{"formula": "wurtzite AlN with Hf replacing Al at the 180° domain wall on (10-10)", "case": "IDB*-type zigzag wall, +4% biaxial c-plane strain, defect charge +1, wall area per defect 94 Å², migration under a flat-wall constraint", "xc": "r2SCAN on r2SCAN+rVV10 geometries", "remark": "not checked against measurements", "clean-wall barrier for an equal wall area [eV]": 2.039}
{"formula": "La in place of Hf paired with a vacancy of O at the 180° domain wall on (100) in polar orthorhombic (Pca21) HfO2", "case": "with the tetragonal pattern kept and the polar layers in register, charge +1, defect at (0.5, 0, 0.5) and (0.25, -0.25, 0.25) of the non-polar parent's cell, 3-fold O site, one defect per 51 Å² of wall, wall moving with oxygen staying in its cation tetrahedron", "xc": "r2SCAN on r2SCAN+rVV10 geometries", "remark": "not checked against measurements; depends on the cell's width", "clean-wall barrier for an equal wall area [eV]": 0.321}